oxygen vacancy in amorphous InGaZnO₄ (cooling rate 270 K/ps), structure 7, 168 atoms per cell, EF = EC, μ = ½E(O₂) / HSE06 hybrid DFT (remark: a learned potential made the glass; not checked against measurements) / formation energy of the energetically most favourable site, charge 0: 2.52 eV